compound, symmetry, case, functional, remark, result
amorphous SiO2 with 4.1×10¹⁴ OH/cm², -, "reaction O-H* + SiH2(NEt2)2 → O-SiH2(NEt2)* + HNEt2 (first ligand exchange), 1.45 nm² cell", rev-vdW-DF2//r2SCAN+rVV10, r2SCAN+rVV10 missed its lab check on barriers; a higher saddle may lie on the way; one patch of a glass that a learned potential made, "activation barrier (from the adsorbed state) 0.19 eV; transition-state energy (relative to the separated reactants) -0.93 eV; overall barrier (largest rise from any state to a later one, desorption included) 0.19 eV"
cubic diamond (C), -, "substitutional W atom (W_C), charge +1, 1 unpaired electron, no free-carrier scattering, 1e20 defects/cm³", HSE06 (partly with r2SCAN force constants) + T-matrix and Boltzmann transport, "the same calculation in r2SCAN missed its lab check on dopants that give free carriers; leaves out scattering by the defect's spin or reorientation; rough, as its electronic state depends on the k-points; the force constants are rough", mean phonon-defect scattering rate from the mass change alone (4 THz) 24 ns⁻¹; mean phonon-defect scattering rate from the mass change alone (6 THz) 1300 ns⁻¹; mean phonon-defect scattering rate from the mass change alone (8 THz) 270 ns⁻¹; mean phonon-defect scattering rate from the mass change alone (12 THz) 78 ns⁻¹; mean phonon-defect scattering rate from the mass change alone (16 THz) 55 ns⁻¹; mean phonon-defect scattering rate from the mass change alone (24 THz) 75 ns⁻¹
polar orthorhombic (Pca21) ZrO2 with Ce on 6.25% of the cation sites, -, "(111) film at -1% biaxial strain, one quasi-random Zr30Ce2O64 cell, single domain, axis 1 the long one and 3 along the polarization as counted from fluorite", r2SCAN+rVV10, not checked against measurements, "piezoelectric constant d33,f of a clamped film (along its normal) -3.57 pm/V"
a-In–Ga–Zn–O with cation ratio In:Ga:Zn = 4:2:3, -, "O atom (bonded to 1 Ga and 2 Zn at 1.78 to 1.97 Å), defect-free, quenched sample 5", HSE06 on r2SCAN geometries, "such values missed their lab check; a learned potential made the glass; the sign means little, as η is near 1", quadrupole coupling C_Q of ¹⁷O 4.03 MHz
Co adatom on a free-standing 1H-WS2 monolayer containing a single top-layer S vacancy, -, -, HSE06+rVV10 on r2SCAN+rVV10 geometries, the same calculation in r2SCAN+rVV10 missed its lab check, "binding energy (at its deepest site, against the free atom, positive if bound) 3.13 eV; energy relative to the free atom (at the transition state for passing through) 1.74 eV; energy relative to an adatom on the pristine sheet (at its deepest site) -2.00 eV; energy relative to an adatom on the pristine sheet (at the transition state for passing through) 2.87 eV"
wurtzite Ga0.75Sc0.25N with La on 16.7% of the cation sites, -, "stress-free, one quasi-random Ga28Sc12La8N48 cell, single domain", LDA, not checked against measurements, "piezoelectric constant e33 1.83 C/m²; piezoelectric constant e31 -0.65 C/m²; piezoelectric constant e15 -0.51 C/m²; piezoelectric constant e31,f of a clamped film -1.68 C/m²"
hydrogen interstitial (H_i) in amorphous In-Ga oxide with In:Ga = 1:5, -, 180-atom sample no. 2, HSE06 + transition-state theory with r2SCAN prefactors, "a learned potential made the glass; the activation energy is too high, to judge by measurements", "activation energy of the defect's diffusivity (charge +1, 100 to 400 °C) 1.24 eV; log10 of the diffusivity's Arrhenius prefactor in cm²/s (charge +1, 100 to 400 °C) -2.5"
Ta2N, P-3m1, "randomly distributed substitutional H on N sites, 12.1 per 100 lattice sites, or 36% of the N sites", PBEsol, "a cell changed shape, which a film might not allow", density 15.9 g/cm³; volume change from the perfect crystal with as many sites (uncertain by 0.5 points or more) -2.1 %
aqueous [CoCl3(OH)(H2O)2]⁻, -, "octahedral, singlet", B3LYP-D4/C-PCM with no outer waters, "a closed shell was kept, though an open one is lower", O-H bond length of the most positive H 0.973 Å; zero-point energy 178.0 kJ/mol; coordination number of Co 6
"bare, unpassivated (110) RuAl", -, "B atom (bonded to 3 F, and to 2 Ru of the surface) of intact adsorbed BF3, coverage 1.00 per nm²", PBEsol ΔSCF on r2SCAN+rVV10 geometries, "its lab check passed, but had no case like this", "core-level B 1s binding energy (from the Fermi level, calibrated to one measured line) 192.88 eV"
diamond cubic Si, Fd-3m, "C on Si's site next to a vacancy of Si, net spin 1 μB at charge -1 and 0 μB at charge -2", r2SCAN, "the spin is unsure; one charge would lose its carrier to a band; such barriers missed their lab check, and real ones can be far lower", classical capture barrier from the configuration-coordinate curves (electron capture at charge -1) 0.09 eV; Marcus capture barrier (electron capture at charge -1) 0.06 eV
amorphous In2O3, -, "O atom (bonded to 3 In; 3.96 Å from the defect) at interstitial H (charge -1; as a hydroxyl; nearest metals In at 2.3 Å, In at 2.6 Å, In at 2.7 Å, In at 2.8 Å and In at 3.0 Å)", LAK on r2SCAN geometries, "such values missed their lab check; a learned potential made the glass; it may ionize in a larger cell; metals trap two of the electrons, and in HSE06 such forms are almost never as stable as charge +1; includes a lasting rearrangement of the glass", quadrupole coupling C_Q of ¹⁷O -2.95 MHz
"wurtzite AlN with 25% Sc on the cation sublattice, the Sc atoms occupying only every other basal plane", -, "stress-free, Al36Sc12N48 cell", HSE06, -, static permittivity perpendicular to c (at fixed strain) 9.01; static permittivity along c (at fixed strain) 10.86
splitting of chemisorbed SiBr3I into adsorbed SiBr3 and an iodine adatom on Si-terminated MoSi2(112) with the tetragonal structure, -, -, harmonic transition-state theory on optB88-vdW//rev-vdW-DF2, the same calculation in rev-vdW-DF2 missed its lab check on barriers; an adsorbate has partly split, log10 of the forward rate constant in s⁻¹ (200 °C) 7.4; log10 of the forward rate constant in s⁻¹ (300 °C) 8.3; log10 of the forward rate constant in s⁻¹ (400 °C) 8.9
O-precovered Ru(10-15) (8.9 O per nm²) with adsorbed O2, -, 1.35 nm² cell, rev-vdW-DF2, "this method missed its lab check on clean surfaces; the layer rearranges into a higher form than its reference, and a lower one may exist; an adsorbed state may be short-lived; it may split as it lands; the search may have missed a lower arrangement of the layer", change in adsorption energy from the clean surface (positive if weaker) 1.12 eV
Ni2Si, Pnma, "antisite–interstitial pair (Si_Ni + Ni_i), lowest such form found", r2SCAN + dilute-defect thermodynamics, not checked against measurements, effective (Arrhenius) formation energy at 300 °C (stoichiometric crystal) 4.27 eV; effective (Arrhenius) formation energy at 300 °C (0.2 at.% excess Ni) 4.85 eV; effective (Arrhenius) formation energy at 300 °C (0.2 at.% excess Si) 2.54 eV
a-In–Ga–Zn–O with cation ratio In:Ga:Zn = 2:2:1, -, "O atom (of a hydroxyl; neighbours Zn at 2.02 Å (which has 4 O), In at 2.12 Å (5 O); H at 0.978 Å; 0.98 Å from the defect) at interstitial H (charge +1; as a hydroxyl; nearest metals Zn at 2.4 Å, In at 2.4 Å, Zn at 2.6 Å, Ga at 2.7 Å and Zn at 2.9 Å)", r2SCAN, "not checked against measurements; a learned potential made the glass; without the cell's charged background, about 0.2 eV higher per unit of positive charge; with the core hole its sign may differ", initial-state O 1s binding-energy shift (relative to its element's mean in the defect-free film) 0.73 eV; initial-state O 1s binding-energy shift (relative to the same atom without the defect) 1.07 eV
hydroxyl-covered monoclinic HfO2(-111) with OH densities of 2.3 nm⁻² (terminal) and 2.3 nm⁻² (bridging), -, "Cl atom (in Cl3MoO; bonded to Mo, and to Hf of the surface; Cl-Mo 2.56 Å, Cl-surface Hf 2.62 Å) of the adsorbed product of the step O-H* + MoOCl4 → O-MoOCl3* + HCl, coverage 0.76 per nm²", r2SCAN+rVV10, the product may have lower forms, height above the adsorbate-free surface's top heavy atom 1.1 Å
the gas-phase reaction Si(NHEt)(OMe)3 → Si(OMe)3 + NHEt, -, -, PBE0-D3(BJ), not checked against measurements, bond dissociation enthalpy at 298 K 433.7 kJ/mol; reaction entropy at 298 K and 1 bar 190 J/(mol K)
substrate-free (-201) film of beta-Ga2O3 (C2/m) made up of 6 cationic layers, -, "indexed on a 12.2 × 3.0 × 5.8 Å cell, 2×1 cell, with 4 HF taken up on each face per 45 Å² cell", r2SCAN+rVV10, not checked against measurements, "spacing between cation layers 1 and 2 (counted from the surface, mean of both faces) 2.050 Å; spacing between cation layers 2 and 3 (counted from the surface, mean of both faces) 2.803 Å; spacing between cation layers 3 and 4 (counted from the surface, mean of both faces) 1.855 Å"
NiAl, Pm-3m, "unsupported (100) film with a thickness of 1.86 nm, made, 13 atomic layers, both faces Al-terminated", RPBE on rescaled r2SCAN geometries, -, density of states at the Fermi level 0.540 states/(eV atom)
a-SiCN:H with 39 at.% H (modeled as Si36N22C28H54), -, "reaction Si-H + NH3 → Si-NH2 + H2 of one molecule with one Si-H bond, lowest found in a search over such bonds", PBE0-D3(BJ) on r2SCAN+rVV10 geometries, "barely checked against measurements; the glass is a bond-switching model; probably about 0.2 eV too low, to judge by coupled cluster on molecules", transition-state energy (relative to the free gas and the empty glass) 0.83 eV
gaseous Ta(NEtMe), -, name: (ethylmethylamido)tantalum, ωB97X-D3(BJ), -, Hirshfeld charge on the Ta atom 0.07 e; Hirshfeld charge on the ethylmethylamido ligand -0.07 e; Hirshfeld spin population on the Ta atom 1.94; Hirshfeld spin population on the ethylmethylamido ligand 0.06
isolated hafnium atom on a free-standing hexagonal BN monolayer with a single boron vacancy, -, "where it lands, in a periodic sheet of 71 atoms", HSE06+rVV10 on r2SCAN+rVV10 geometries, -, highest filled level relative to the vacuum (on the atom's side) -3.77 eV; lowest empty level relative to the vacuum (on the atom's side) -1.74 eV